Calculated properties

When Sc8ZnIn23 (P4/mmm) is calculated with r2SCAN, the shear elastic modulus is 29 GPa and the E is 75 GPa.
When Mn3B2 (P4/mbm, No. 127) is calculated with r2SCAN, the shear elastic modulus is 173 GPa and the E is 421 GPa.